Calculated properties

compound, theory, remark, result
melt-quenched amorphous Se0.4As0.31Te0.29, r2SCAN with HSE06's shift, "a learned potential made the glass; this method failed a lab check: Tauc gap, between like materials", calculated E_Tauc 1.07 eV
melt-quenched amorphous Zn0.55Ga0.36Ge0.09O1.27, r2SCAN with HSE06's shift, a learned potential made the glass, RI at 633 nm 1.931
melt-quenched amorphous Te0.38Si0.32Sb0.3, r2SCAN+rVV10, a learned potential made the glass, ρ 4.868 g cm⁻³; Young's modulus 26.2 GPa; mean coordination number 2.97; average bond distance 2.634 Å; per-atom formation energy 0.0754 eV/atom
melt-quenched amorphous Ta0.5Ti0.22Ge0.2Nb0.08O2.29, r2SCAN+rVV10, a learned potential made the glass, ρ 5.798 g cm⁻³; Young's modulus 76.2 GPa; average cation coordination number 5.17; average bond distance 1.905 Å; per-atom formation energy -2.80 eV/atom
amorphous As40Sb23Se37, r2SCAN with HSE06's shift, a learned potential made the glass, RI at 1550 nm 3.737
amorphous Si74C10N9B7 at 2.429 g/cm³, r2SCAN+rVV10, a learned potential made the glass, Young's modulus 140 GPa; average bond distance 2.156 Å; per-atom formation energy 0.108 eV/atom; hydrostatic stress (compression positive) -2.6 GPa
"amorphous Si-B-O-N (cation ratio Si:B = 79:21, N/(N+O) = 0.11)", r2SCAN+rVV10, a learned potential made the glass, ρ 2.224 g cm⁻³; Young's modulus 67.2 GPa; average cation coordination number 3.77; average bond distance 1.596 Å; per-atom formation energy -2.63 eV/atom
melt-quenched amorphous Ti0.48Nb0.36Ta0.16O2.26, r2SCAN with HSE06's shift, a learned potential made the glass, calculated E_Tauc 4.12 eV; RI at 633 nm 2.264
melt-quenched amorphous Hf0.57Ti0.43Ox, r2SCAN with HSE06's shift, a learned potential made the glass, calculated E_Tauc 4.13 eV; RI at 633 nm 2.223
melt-quenched amorphous Y0.92Hf0.08Ox, r2SCAN+rVV10, a learned potential made the glass, ρ 5.496 g cm⁻³; Young's modulus 118 GPa; average cation coordination number 6.10; average bond distance 2.273 Å; per-atom formation energy -3.81 eV/atom
melt-quenched amorphous In0.79Mg0.21Ox, r2SCAN, a learned potential made the glass, DC dielectric constant 15.9
melt-quenched amorphous Nb0.61Si0.39O2.3, r2SCAN+rVV10, a learned potential made the glass, ρ 3.351 g cm⁻³; Young's modulus 49.8 GPa; average cation coordination number 4.83; average bond distance 1.833 Å; per-atom formation energy -2.85 eV/atom
melt-quenched amorphous Te0.5S0.32Ga0.1Sn0.08, r2SCAN with HSE06's shift, "a learned potential made the glass; this method failed a lab check: Tauc gap, between like materials", calculated E_Tauc 0.495 eV
melt-quenched amorphous silicon aluminum oxynitride (Si0.9Al0.1O0.761N0.792), r2SCAN+rVV10, a learned potential made the glass, ρ 2.773 g cm⁻³; Young's modulus 167 GPa; average cation coordination number 4.01; average bond distance 1.706 Å; per-atom formation energy -1.91 eV/atom
melt-quenched amorphous Se0.72Te0.2Ge0.08, r2SCAN with HSE06's shift, a learned potential made the glass, RI at 1550 nm 3.053
melt-quenched amorphous Si0.52La0.25Ba0.23O1.65, r2SCAN+rVV10, a learned potential made the glass, ρ 4.265 g cm⁻³; Young's modulus 62.0 GPa; average cation coordination number 5.54; average bond distance 2.265 Å; per-atom formation energy -3.31 eV/atom
amorphous Sn56Al16Zn16Hf12 oxide, r2SCAN+rVV10, a learned potential made the glass, ρ 6.359 g cm⁻³; Young's modulus 125 GPa; average cation coordination number 5.48; average bond distance 2.029 Å; per-atom formation energy -2.19 eV/atom
amorphous Zn50In31W19 oxide, r2SCAN+rVV10, a learned potential made the glass, ρ 6.372 g cm⁻³; Young's modulus 78.9 GPa; average cation coordination number 4.84; average bond distance 2.018 Å; per-atom formation energy -1.82 eV/atom
melt-quenched amorphous zirconium aluminum oxynitride (Zr0.66Al0.34O1.286N0.363), r2SCAN+rVV10, a learned potential made the glass, ρ 4.812 g cm⁻³; Young's modulus 139 GPa; average cation coordination number 5.53; average bond distance 2.056 Å; per-atom formation energy -3.04 eV/atom
melt-quenched amorphous Zr0.72Nb0.28O2.14, r2SCAN, a learned potential made the glass, DC dielectric constant 24.6
amorphous As36Ge34Se30, r2SCAN, a learned potential made the glass, DC dielectric constant 16.9
melt-quenched amorphous Zr0.5Hf0.25Y0.25O1.88, r2SCAN+rVV10, a learned potential made the glass, ρ 6.461 g cm⁻³; Young's modulus 135 GPa; average cation coordination number 6.57; average bond distance 2.177 Å; per-atom formation energy -3.74 eV/atom
amorphous In35Sn30Al20Ga15 oxide, r2SCAN, a learned potential made the glass, DC dielectric constant 13.0
melt-quenched amorphous Zr0.57Hf0.33Nb0.1O2.05, r2SCAN+rVV10, a learned potential made the glass, ρ 6.561 g cm⁻³; Young's modulus 130 GPa; average cation coordination number 6.30; average bond distance 2.106 Å; per-atom formation energy -3.58 eV/atom
melt-quenched amorphous Se0.83As0.17, r2SCAN+rVV10, a learned potential made the glass, ρ 4.292 g cm⁻³; Young's modulus 12.6 GPa; mean coordination number 2.17; average bond distance 2.388 Å; per-atom formation energy 0.0413 eV/atom
melt-quenched amorphous Al0.6Zr0.2Pb0.13Ta0.07O1.6, r2SCAN+rVV10, a learned potential made the glass, ρ 4.923 g cm⁻³; Young's modulus 105 GPa; average cation coordination number 5.01; average bond distance 1.994 Å; per-atom formation energy -3.10 eV/atom
melt-quenched amorphous Se0.86As0.14, r2SCAN+rVV10, a learned potential made the glass, ρ 4.186 g cm⁻³; Young's modulus 11.1 GPa; mean coordination number 2.14; average bond distance 2.383 Å; per-atom formation energy 0.0510 eV/atom
"melt-quenched amorphous BCH (atomic ratio B:C:H = 25:48:27, 2.213 g/cc)", r2SCAN with HSE06's shift, a learned potential made the glass; this method failed a lab check: refractive index, RI at 633 nm 2.816
"melt-quenched amorphous tin zinc indium oxide (Zn/(Sn+Zn+In) = 0.35, In/(Sn+Zn+In) = 0.08)", r2SCAN with HSE06's shift, a learned potential made the glass, RI at 633 nm 2.076
amorphous Si84La16 oxide, r2SCAN, a learned potential made the glass, DC dielectric constant 5.90
melt-quenched amorphous Se0.56Ge0.18Si0.15As0.11, HSE06, a learned potential made the glass, calculated electronic gap not counting tail states 2.28 eV
amorphous Si73Zr14Ca13 oxynitride with 7% N, r2SCAN with HSE06's shift, a learned potential made the glass, calculated E_Tauc 5.41 eV; RI at 633 nm 1.641